First-principles data

Q: What does G0W0 with spin-orbit coupling give for Sr5W3O14 (Aea2)?
A: The calculated bandgap is 4.36 eV.

Q: What does r²SCAN give for the neutral V_Zn defect in CdZn3O4 (P3m1) (Zn-rich)?
A: The energy of formation is 5.54 eV.

Q: What does an optimally tuned hybrid (PBE-based) give for silver thioarsenate (Pmn21)?
A: The tuned short-range Fock exchange fraction α is 24.7 % and the spread Ω of the Wannier function used in the optimal tuning is 3.26 Å².

Q: What does HSE06 give for Cs2HgSnTe4 (I-42m)?
A: The calculated bandgap is 1.34 eV.